First-principles data

formula	symmetry	system	theory	computed smallest direct gap [eV]	measured
ordered Sn0.2Si0.8C	R3m	-	GFN1-xTB (tight binding)	2.384	-
ordered W0.5Mo0.5O2	P-6m2	+1% uniaxial strain parallel to [1-100]	HSE06	1.991	-
anatase TiO2	I41/amd	-1.5% biaxial strain in the (100) plane	LDA+U	2.974	unstrained TiO2 (anatase, I41/amd): smallest direct gap 3.5 eV
CuPt-ordered Ga0.5Al0.5As	-	-	PBE	0.884	-
4H-CdTe	P63mc	-	HSEsol	1.480	CdTe (F-43m): band gap 1.45 eV (298 K)
LiPS3	C2/m	+2% uniaxial strain parallel to [010]	PBE	2.125	-
Rb2PtF6	P-3m1	-	PBE0@PBE	5.511	-
lithium metasilicate (Li2SiO3)	Cmc2_1	-	PBE	5.556	-
ordered AsSbS0.5Te2.5	-	free-standing 2D crystal	HSE06@PBE	0.798	-
pre-perovskite lead titanate	-	+3% biaxial strain parallel to (001)	WC	2.438	-
Ruddlesden-Popper barium orthostannate	-	-1.5% biaxial strain parallel to (110)	PBE	3.350	-
HfZr2SiO8	C222	-	HSE06	5.026	-
zinc-blende Si0.5Ge0.5	-	-	HSE06	2.509	-
GeSi5N8	R-3m	-	PBEsol	2.373	-
ordered W0.25Mo0.75Se0.5Te1.5	Pm	+0.5% biaxial strain parallel to (001)	HSE06@PBE	1.315	-
ZnSnSe2	Pm	-	HSE06@PBE	1.571	-